[r2SCAN+rVV10] orthorhombic (Pca2_1) Hf₀.₅Zr₀.₅O₂(001) ferroelectric capacitor with Mo(110) electrodes at zero bias, 8 cation planes thick, ordered alloy, at +2% biaxial strain, bcc Mo strained to fit the film, abrupt single-domain model, polarization counted from cubic fluorite, planes counted from the interface that the polarization points away from (remark: not checked against measurements): mean cation Bader charge in cation plane 7 = 2.66 e, mean cation Bader charge in cation plane 8 = 2.27 e